Computed values

r2SCAN predicts that Mo2OsB2 (P4/mbm) has a formation energy of -0.26 eV per atom.

HSEsol gives tin ruthenium oxide (Sn₁₁RuO₂₄) (Pmmm) a formation energy of -1.72 eV per atom.

r2SCAN+rVV10 predicts that Li2BaMg3 (P6/mmm) has a formation energy of -0.03 eV per atom.

r2SCAN predicts that mercury indium sulfide (Hg₅In₂S₈) (I4̄m2) has a formation energy of -0.39 eV per atom.

r2SCAN predicts that BiIrSe (P213) has a formation energy of -0.32 eV per atom.

r2SCAN+U gives Sr₁₂Co₅SnSi₁₂O₄₂ (P1) a formation energy of -3.01 eV per atom.

r2SCAN+rVV10 gives CdGaSbS (Pca2₁) a formation energy of -0.47 eV per atom.

r2SCAN gives magnesium zirconium silicide (MgZr₁₅Si₁₆) (Cm) a formation energy of -0.90 eV per atom.

HSE06 predicts that Ca4HfTiO8 (Pnnm) has a formation energy of -3.24 eV per atom.

r2SCAN+U gives Ca₃FeAlZr₂SiO₁₂ (I4̄2d) a formation energy of -3.34 eV per atom.

HSE06+D3 gives Cu₃SbTe₄ (I4̄2m) a formation energy of -0.06 eV per atom.

HSE06 gives gold phosphide (AuP) (Imma) a formation energy of -0.18 eV per atom.

r2SCAN predicts that cadmium palladium oxide (CdPd₃O₄) (Pm3̄n) has a formation energy of -0.76 eV per atom.

r2SCAN+U gives Sr8Y3Cu8Nb4O29(BO3) (P1) a formation energy of -2.60 eV per atom.

r2SCAN gives Ca2Ga3Si (Pmm2) a formation energy of -0.58 eV per atom.

r2SCAN gives barium copper oxide (BaCu₂O₂) (I4₁/amd) a formation energy of -1.50 eV per atom.